{"formula": "Ag3PO4", "sg": "I-42m", "xc": "SCAN+rVV10", "computed band gap [eV]": 0.29}
{"formula": "BAl4N2As3", "sg": "I-4m2", "xc": "PET-OMAD-S (machine-learned potential)", "elastic constant C44 [GPa]": 85.53, "Poisson's ratio (Hill average)": 0.296, "Vickers hardness (empirical estimate) [GPa]": 8.153, "longitudinal speed of sound in a polycrystal [km/s]": 6.799, "transverse speed of sound in a polycrystal [km/s]": 3.659, "elastic Debye temperature [K]": 489.9}
{"formula": "PdRb₂SSe", "sg": "C2/m", "xc": "r²SCAN", "volume [Å³ per atom]": 28.0}
{"formula": "Zr5Al", "sg": "Cmmm", "xc": "GGA-PBEsol", "density of states within about 0.4 eV of the Fermi level [states/eV per atom]": 1.093, "shear modulus (Hill average) [GPa]": 35.66, "Young's modulus (Hill average) [GPa]": 95.81, "highest zone-centre vibration of the computed cell [cm⁻¹]": 253.1, "Poisson's ratio (Hill average)": 0.344, "longitudinal speed of sound in a polycrystal [km/s]": 4.850}
{"formula": "HfZr2", "sg": "P6/mmm", "case": "-1% biaxial strain in the (0001) plane", "xc": "r²SCAN", "strain normal to the (0001) plane [%]": 0.392}
{"formula": "NiRuZnZr", "sg": "F4̄3m", "xc": "GGA-PBEsol", "density of states within about 0.2 eV of the Fermi level [states/eV per atom]": 0.314, "mean Fermi velocity [10⁵ m/s]": 3.654, "shear modulus (Hill average) [GPa]": 55.74, "Young's modulus (Hill average) [GPa]": 151.6, "elastic constant C11 [GPa]": 225.2, "elastic constant C12 [GPa]": 158.0}
{"formula": "ordered Sc₀.₂₅Ga₀.₅Al₀.₂₅N", "sg": "P2/m", "xc": "DFT-LDA", "remark": "doubtful: it includes the strain energy of another functional's geometry", "formation energy [eV per atom]": -1.29}
{"formula": "CuInNiTi", "sg": "F4̄3m", "xc": "PET-OMat-S (machine-learned potential)", "formation energy [eV per atom]": -0.26}
{"formula": "FeNi7", "sg": "Fm-3m", "case": "on the lattice of FePd7", "xc": "HSE", "remark": "without LO-TO splitting", "highest zone-center phonon frequency [cm⁻¹]": 164}
{"formula": "AlBaInSe₂Te₂", "sg": "Ama2", "xc": "vdW-DF3-opt1", "formation energy [eV per atom]": -0.98}
{"formula": "Ca2ZnSi", "sg": "Amm2", "xc": "r2SCAN-L", "computed band gap [eV]": 0.00}
{"formula": "Co₅Ni₂Pt", "sg": "I4/mmm", "xc": "HSEsol", "net magnetic moment [μB per atom]": 1.49}
{"formula": "AlMo₂", "sg": "Cmcm", "xc": "DFT-LDA", "volume [Å³ per atom]": 14.8}
{"formula": "BiCo₂GaO₆", "sg": "R3", "xc": "r²SCAN", "remark": "not the ground state; without LO-TO splitting", "highest zone-center phonon frequency [cm⁻¹]": 600}
{"formula": "N₄Ta₃W", "sg": "P6̄m2", "xc": "r²SCAN", "density [g/cm³]": 15.29, "mean distance to the nearest neighbour [Å]": 2.209, "lattice constant a [Å]": 2.926, "lattice constant c [Å]": 11.46, "mean distance from the W site to its 6 nearest neighbours [Å]": 2.190}
{"formula": "CaCu₂GaSi", "sg": "I4mm", "xc": "GGA-PBEsol", "bulk modulus [GPa]": 89}